Computed values

mBEEF run on CaBe3 (P6_3/mmc) finished: density of states N(E) averaged over approximately E_F ± 0.4 eV = 0.392 states/eV per atom
BEEF-vdW run on NaBeAs (P63/mmc) finished: formation energy per atom = -0.4 eV per atom
r2SCAN0 run on chalcopyrite CuGaS2 (I-42d), biaxial ε_∥ = -1.5%, (001) plane finished: calculated lowest direct band-gap energy E_dir = 3.170 eV; vs measured: unstrained CuGaS2 (chalcopyrite, I-42d): band gap 2.43 eV (300 K)
HSE06 run on InAu2Sb (Pm), +1.5% uniaxial strain along [010] (remark: doubtful: it relaxed to a cell whose proportions differ from the given one's by over 8%) finished: average volume per atom = 22 Å^3/atom
r²SCAN run on In3Al5P6Bi2 (R3m) finished: formation energy per atom = -0.3 eV per atom
r²SCAN run on ordered Cs0.5Na0.5S (Imm2) finished: formation energy per atom = -1.0 eV per atom
HISS run on WV3S8 (P-6m2) finished: calculated band-gap energy = 0.0 eV
LDA run on Cd5SSe4 (R3m) finished: softest optical mode frequency at q = 0 (negative if unstable) = 24.75 cm^-1
HISS+SOC run on In3AlAs2Sb2 (P3m1), at 2 GPa finished: calculated lowest direct band-gap energy E_dir = 0.281 eV
PET-OMat-S (machine-learned potential) run on CsK2Nb3O9 (P3m1) finished: average volume per atom = 14 Å^3/atom
PET-OMat-S (machine-learned potential) run on SrPbFeNbO6 (F-43m) (remark: not the ground state) finished: elastic Debye temperature θ_D = 476.3 K
LDA run on In6Al2P5As3 (Cm) finished: m_e* = 0.05 m_0
GGA-PBEsol run on CdPb2S3 (Immm) (remark: doubtful) finished: one-third of the trace of the high-frequency dielectric tensor = 14.47, orientationally averaged refractive index in the long-wavelength limit = 3.804
GGA-PBEsol run on K4Na2Li2TeSe3 (Fmm2) finished: one-third of the trace of the high-frequency dielectric tensor = 4.135, orientationally averaged refractive index in the long-wavelength limit = 2.034
r²SCAN run on RbBeCl3 (Cmc2_1), uniaxial ε_[001] = +2.4%, ε_⊥ = 0 finished: strain-induced change in total energy = 1.837 meV/atom, axial stress under uniaxial loading (tensile positive) = 0.868 GPa
vdW-DF2 run on BAl4As4Sb (I-4m2) (remark: without LO-TO splitting) finished: ω_max(Γ) = 514 cm^-1
GGA-PBEsol run on Lu3InC6N12 (R3) (remark: doubtful: two programs disagree under PBEsol) finished: directionally averaged hole effective mass (harmonic mean) = 2.870 m_0
MS2 run on ordered Rb1.5K0.5Te (P-4m2) (remark: doubtful: it includes the strain energy of another functional's geometry) finished: formation energy per atom = -1.1 eV per atom
MN15 run on GaAlN2 (I-42d) (remark: doubtful: it includes the strain energy of another functional's geometry) finished: structural energy difference relative to the P-4m2 form = -1.34 meV/atom
TASK run on In3AlAsSb3 (R3m) (remark: doubtful: the gap is so narrow that the bands may be inverted) finished: m_e* = 0.04 m_0
LDA run on Cr8Al3C (P422) finished: calculated band-gap energy = 0.0 eV
r²SCAN run on Na4Ag2Br3Cl3 (Amm2) finished: static dielectric constant κ = 9
PET-OMat-S (machine-learned potential) run on SrMg6In2 (P4/mmm) (remark: without LO-TO splitting) finished: ω_max(Γ) = 231 cm^-1
HSE06 run on zeta′-Au5Sn, uniaxial ε_[0001] = +1.5%, ε_⊥ = 0 finished: calculated band-gap energy = 0.0 eV; vs measured: unstrained Au5Sn (R32): band gap 0 eV (a metal, no gap)